Calculated properties

crystal	system	theory	remark	result
HfCl4 adsorbed on Si(100)-(2×1), with one H on each dimer atom	coverage 0.85 per nm², intact	rev-vdW-DF2//r2SCAN+rVV10	not checked against measurements	adsorption energy (negative if bound) -0.43 eV
Cl2 on the silanol-free α-quartz SiO2(0001) surface terminated by Si–O–Si bridges	coverage 0.70 per nm², intact	rev-vdW-DF2//r2SCAN+rVV10	not checked against measurements	adsorption energy (negative if bound) -0.17 eV
cyclo[CH(CH2CH3)CH2CH2CH2CH2] adsorbed on Mo(110)	-	r2SCAN+rVV10//rev-vdW-DF2	the same calculation in rev-vdW-DF2 missed its lab check	adsorption energy (negative if bound) -0.90 eV; formation energy (against CH4(g) and H2(g)) 4.37 eV
SiH3(NEt2) adsorbed on bare anatase TiO2(101)	coverage 0.86 per nm², intact	HSE06-D3//r2SCAN+rVV10	not checked against measurements	adsorption energy (negative if bound) -1.16 eV
CH4 precursor or reactant on a fluorinated α-Al2O3(0001) surface with 15.3 bridging fluorine atoms per nm²	coverage 0.73 per nm², intact	r2SCAN+rVV10	not checked against measurements	adsorption energy (negative if bound) -0.11 eV
O2_ads on ruthenium (10-11)	-	RPBE//rev-vdW-DF2	the same calculation in rev-vdW-DF2 missed its lab check; some starts fell apart, so it may be short-lived	adsorption energy (negative if bound) -1.76 eV; formation energy (against H2O(g) and H2(g)) 2.96 eV
AlEt3 adsorbed on fluorinated monoclinic HfO2(-111), with 18.3 F per nm²	coverage 0.76 per nm², intact	rev-vdW-DF2//r2SCAN+rVV10	not checked against measurements; partly dissociated, with a bond stretched by over 18%; counts from the monomer, though the vapour can be largely dimers; the surface is metastable, as it has a lower form; a bond of the surface opens	adsorption energy (negative if bound) -0.87 eV
MoCl5 adsorbed on diamond(100)-(2×1) with one H on each dimer atom	coverage 0.99 per nm², intact	RPBE-D3//r2SCAN+rVV10	not checked against measurements; the gap nearly closes, so it's sensitive to the cell and method	adsorption energy (negative if bound) -0.73 eV
CoCp2 adsorbed on TiN(111), with a full layer of O in the places of the next N, and H on one O in three	coverage 1.08 per nm², intact	vdW-DF2	not checked against measurements; an idealized termination	adsorption energy (negative if bound) -0.80 eV
MgCp2 adsorbed on a free monolayer of WSe2	coverage 0.66 per nm², intact	HSE06-D3//r2SCAN+rVV10	not checked against measurements	adsorption energy (negative if bound) -0.70 eV
EtNH2 adsorbed on bare W(110)	coverage 0.88 per nm², intact	rev-vdW-DF2	the same calculation in r2SCAN+rVV10 missed its lab check	adsorption energy (negative if bound) -1.44 eV
BF3 on the fully Si–OH terminated 4H-SiC(0001) surface	coverage 1.02 per nm², intact	rev-vdW-DF2//r2SCAN+rVV10	not checked against measurements; an idealized termination	adsorption energy (negative if bound) -0.40 eV
Al(CH3)2Cl(ads) on Al3Ti(110) with Al termination	-	optB88-vdW//rev-vdW-DF2	the same calculation in rev-vdW-DF2 missed its lab check; an adsorbate has partly split; some starts fell apart, so it may be short-lived	adsorption energy (negative if bound) -1.03 eV; formation energy (against Al(s), CH4(g), HCl(g) and H2(g)) -1.10 eV
Ir(MeCp)(chd) adsorbed on Ir(111) precovered with 7.4 O per nm²	1.61 nm² cell, chd: 1,3-cyclohexadiene	r2SCAN+rVV10//rev-vdW-DF2	the same calculation in rev-vdW-DF2 missed its lab check on clean surfaces; an adsorbed state may be short-lived	adsorption energy (negative if bound) -1.42 eV; change in adsorption energy from the clean surface (positive if weaker) 0.15 eV
H2O(ads) on Si0.5Ge0.5(100)-(2×1)-H, with two H per dimer, one on each atom	coverage 0.82 per nm², intact	RPA+rSE@PBEsol//r2SCAN+rVV10	not checked against measurements; one random arrangement of the alloy	adsorption energy (negative if bound) -0.26 eV
acetone adsorbed on bare Rh(111)	coverage 1.01 per nm², intact	r2SCAN+rVV10	this method missed its lab check	adsorption energy (negative if bound) -1.19 eV